Calculated properties

| compound | symmetry | case | functional | remark | result | expt. |
|---|---|---|---|---|---|---|
| GeSiC₂ (112̄0) | R3m | hydrogen-terminated film, 7.9 Å thick | HSE06@PBE | - | calculated direct gap Eg,dir 3.229 eV | - |
| W₂MoS₃Se₃ | - | two-dimensional crystal | HSE06 hybrid DFT | doubtful | electron affinity χ 3.4 eV | - |
| AuIn₂Sn₂ (001) | C2/m | t_film = 12.7 Å | DFT (PBE) | - | mean distance to the closest neighbouring atom 2.975 Å; separation of the film's two opposite outermost atomic planes 10.76 Å; shortest interatomic contact 2.905 Å | - |
| BaCaHfZrO₆ | I4̄ | - | MACE-MPA-0 (machine-learned potential) | - | E_form -3.4 eV per atom | - |
| Sn4SiGe3O16 | Imm2 | - | DFT (PBE) | - | cell volume per atom 11 A^3/atom | - |
| NiSi | Pmmn | (001) surface, 4.7 Å film | RPBE | doubtful | electronic DOS in a window of about ±0.2 eV centered on the Fermi energy 0.393 states/eV per atom | - |
| Cu2FeSnSe4 | I-42m | neutral Sn vacancy, 32-atom cell, from the pure elements | DFT (PBEsol) | - | ΔEf 1.8 eV | - |
| monteponite (CdO) | - | - | HSE06 hybrid DFT | - | calculated direct gap Eg,dir 2.153 eV | smallest direct gap = 2.3 eV (rocksalt, optical band gap) |